According to ωB97M-V//ωB97X-D3(BJ), bond cleavage in isolated Si(CF3)Cl2⁻ giving SiCl2 + CF3⁻ (remark: not checked against measurements) has a reaction energy for dissociation at 0 K of 2.94 eV.
At the ωB97M-V/SMD//B3LYP-D4 level, the first transition state in the aqueous cleavage of the Si-F bond of Si(OSiH3)3-F (a cluster model of fluorinated SiO2) by water (helped by H3PO4) (3 further explicit waters, etchant at 1 mol/L, associative path; at this point: Si-O forms) shows a Wiberg bond index of the Si–F bond to the leaving group of 0.55, an intrinsic atomic orbital (IAO) charge on the Si center of 1.94 e, an IAO charge on the leaving F of -0.60 e and a Si-O Wiberg bond order (forming bond) of 0.23.
According to harmonic transition-state theory on RPBE//rev-vdW-DF2, AlH2I(ads) → AlH2(ads) + I(ads) on RhAl(110) with mixed Al/Rh termination (remark: the barrier may be far too high, as the path may not begin at the reactant's lowest pose; the saddle is mainly another motion than the bond's breaking) has a log10(k_rev/s⁻¹) at 300 °C, per site at unit coverages of 6.7 and a log₁₀ of the surface reaction probability per collision from the gas phase at 300 °C of 0.0.
According to transition-state theory on optB88-vdW//r2SCAN+rVV10, the reaction O-H* + butanal → O-(butanal·H)* on amorphous WO3 with 4.1 OH/nm² (model of the native oxide on W) (1.46 nm² cell, gas at 10 Pa) (remark: r2SCAN+rVV10 missed its lab check on sticking probabilities; one patch of a glass that a learned potential made) has an Arrhenius activation energy referenced to the adsorbed state at 250 °C of 0.56 eV, a log10 of the first-order rate constant for reaction of the adsorbed species, in s⁻¹, at 250 °C of 6.3, a base-10 logarithm of the reverse rate coefficient in s⁻¹ at 250 °C of 12.3 and a log₁₀ of the forward reaction rate per surface site (s⁻¹) at 250 °C, back reaction ignored of 3.5.
At the r2SCAN level, In substituting for C in 4H-CSi (P6_3mc, hexagonal) (4H polytype, hexagonal (h) C site, charge +1, 2 unpaired electrons) shows a minimum principal value of the onsite force-constant tensor Φ_ii of the indium atom of 16.7 eV/Å², an on-site IFC of In (intermediate axis) of 16.7 eV/Å² and an In self-force constant along the stiffest principal axis of 24.4 eV/Å².
Experimentally, Si (Fd-3m) has a defect level above the valence band of 0.26 eV (for Ru, donor, interstitial (uncertain)). According to DD-RSH-CAM, an interstitial Ru atom in diamond cubic Si (remark: a lower state may be missing; less sure for a partly filled d or f shell; a charge may not be stable; this method missed its lab check) has a (+/0) CTL above the VBM of 0.06 eV and a (+/0) CTL below the CBM of 1.02 eV.
At the r2SCAN on r2SCAN+rVV10 geometries level, a free-standing (001)-cut membrane of rutile-structured TiO2 (P42/mnm) comprising 5 cationic layers (bare) (remark: not checked against measurements; these methods wrongly put other TiO2 phases below rutile) shows a relative energy with respect to the bulk rutile phase (P42/mnm) of 967.9 meV per cation.
At the r2SCAN-D4//ωB97X-D3(BJ) level, the gas-phase oxidative-addition pathway from Co(CO)3 + NH3 to CoH(NH2)(CO)3 (remark: the same calculation in ωB97M-V missed its lab check on transition metals' reaction enthalpies; a species has a lower, rearranged form) shows an enthalpy change from reactants to products at 298 K of 15.0 kJ mol⁻¹.
According to B2GP-PLYP-D3(BJ)//ωB97X-D3(BJ), the gas-phase ion-pair formation e⁻ + GaH2(NEtMe) → GaH2⁻ + NEtMe⁺ (rearranged) + e⁻ (remark: not checked against measurements) has a thermochemical threshold E_th(0 K) of 7.59 eV.
At the PBE0-D3(BJ)/SMD//B3LYP-D4 with no outer waters level, the complex-formation step [Mn(HO2)(H2O)5]⁺ + HO2⁻ → [Mn(HO2)2(H2O)4] + H2O in aqueous medium (ligand, in any protonation state: peroxide) (remark: the same calculation in ωB97M-V/SMD missed its lab check; the method's mean absolute error on like measurements is 8.8 log units) shows a log₁₀ K_bind (25 °C) of 6.7.
According to PBEsol ΔSCF on r2SCAN+rVV10 geometries, a surface Ir atom (bonded to 9 Ir, and to Ta of the adsorbate; 0.1 Å above the adsorbate-free surface's top heavy atom) beside intact adsorbed Ta(NMe2)5 on bare Ir(111) surface (coverage 0.98 per nm²) (remark: its lab check passed, but had no case like this; partly dissociated, with a bond stretched by over 18%) has an Ir 4f7/2 core-level binding energy relative to E_F (calibrated against one experimental peak) of 60.33 eV and an Ir 4f7/2 binding energy shift relative to the substrate peak of -0.48 eV.
At the CCSD(T)//ωB97X-D3(BJ) level, the gas-phase dissociation AlCpMe2 → AlMe2 + Cp (remark: not checked against measurements) shows a bond dissociation energy at 0 K of 3.43 eV.
At the DD-RSH-CAM level, an interstitial Mo atom in c-AsB (remark: a lower state may be missing; this method missed its lab check on levels) shows a 0–0 transition energy for electron capture starting from charge state +1 of 1.27 eV, a lattice relaxation energy for electron capture by the +1 charge state of 0.09 eV, a mean phonon energy of the q → q − 1 electron-capture transition with q = +1 of 46 meV, a lower-bound Huang-Rhys factor for capture of an electron by the defect with charge +1 of 2.0, a classical ΔE_b for nonradiative electron capture at charge +1 of 3.82 eV and a PL peak position for radiative electron capture by the +1 charge state of 1.18 eV.
According to a collision-limit estimate on CCSD(T)//PBE0-D3(BJ) with Lindemann falloff, the gas-phase reaction Ir(CH2CHCH2)(CO)3 → Ir(CO)3 + CH2CHCH2 (remark: not checked against measurements; the program warned about an electronic state) has a log10 of the upper limit to the rate constant in s⁻¹ at 300 °C in 100 Pa of N2 of -5.1.
At the PBE0-D3(BJ)//ωB97X-D3(BJ) level, the gas-phase dissociative electron attachment e⁻ + Ta(O)H(OiPr)2 → TaH(OiPr)2⁻ + O (remark: not checked against measurements) shows a thermochemical threshold E_th(0 K) of 8.06 eV.
According to LDA, wurtzite AlN co-doped with Hf on 8.33% of cation sites and C on 8.33% of anion sites (stress-free, one quasi-random Al44Hf4C4N44 cell) has a v_L along c at constant D of 9.42 km/s.
According to r2SCAN+rVV10, wurtzite GaN with 12.5% Ca and 12.5% Sn on the cation sublattice (stress-free, one quasi-random Ga36Ca6Sn6N48 cell) (remark: not checked against measurements) has a static dielectric constant perpendicular to c at fixed strain of 10.76 and an ε_∥(0) for E ∥ c at fixed strain of 11.97.
At the r2SCAN level, wurtzite BeO containing 4.17 at.% zinc relative to total cations (stress-free, one quasi-random Be46Zn2O48 cell) (remark: not checked against measurements) shows a unit-cell dimension a of 2.715 Å and a cell parameter c of 4.409 Å.
At the PBEsol ΔSCF on r2SCAN+rVV10 geometries level, a surface Si atom (bonded to 4 N; 3.6 Å below the adsorbate-free surface's top heavy atom) beside intact adsorbed Hf(NMe2)4 on amorphous Si3N4 with NH2 and NH surface densities of 4.3 and 4.3 nm⁻², respectively (coverage 0.86 per nm²) (remark: its lab check passed, but had no case like this; one small patch, and a learned potential made the glass; the surface is metastable, as it has a lower form; a bond of the surface opens) shows an E_B(Si 2p3/2) (adsorbate-free surface E_vac = 0, calibrated to one experimental line) of 105.20 eV and a Si 2p3/2 binding energy shift relative to the substrate peak of 0.09 eV.
At the r2SCAN level, the substitutional-interstitial Al-O pair (Al on the Rh site) in Rh (Fm-3m, cubic) (108-site supercell, 4.18 Å apart, sharing 1 host neighbour, O beside 4 Rh) shows a relaxation volume change ΔV_rel on pairing of -0.4 Å³, a maximum displacement d_max of the host atoms of 0.31 Å, a Bader charge on Al of 2.09 e, a d_min(Al-Rh) of 2.51 Å, a displacement of Al from the ideal lattice site of 0.07 Å and a Bader charge on O of -0.85 e.
According to HSE06, AlMgSi (Pnma, orthorhombic) (r2SCAN structure, axes b < a < c) has a mean Fermi velocity v_F of 10.6 ×10⁵ m/s.
According to r2SCAN, a Sr–H defect pair (Sr_Hf–H_i) in monoclinic HfO2 (P2_1/c, monoclinic) (net spin 1 μB at charge -2 and 0 μB at charge -3) (remark: one charge is never the lowest (negative U); the pair isn't bound at some charges; such energies were too low in their lab check) has a vertical emission energy for recombination of a conduction band electron with the defect in charge state -2 of 0.33 eV and a vertical optical transition energy for electron ionization at q = -3 of 3.91 eV.
At the r2SCAN+rVV10 level, a Cl atom (in C10H9ClHf; bonded to Hf, and to 2 W of the surface) of reacted HfCp2Cl2 (split into C10H9ClHf (on W), H (on W) and Cl (on W)) on bare W(110) surface (coverage 0.88 per nm²) (remark: other products may be lower) shows a d(Cl–Hf) of 2.62 Å, a shortest Cl–W_surf bond distance of 2.63 Å, a d_max(Cl–W_surf) of 2.69 Å and a vertical distance above the highest heavy atom of the adsorbate-free surface of 2.3 Å.
At the HISS level, Ca substituting for Ga in wurtzite GaN (net spin 1 μB at charge 0 and 0 μB at charge -1) (remark: such values missed their lab check) shows an emission FWHM at 0 K for electron capture in charge state 0 of 0.44 eV.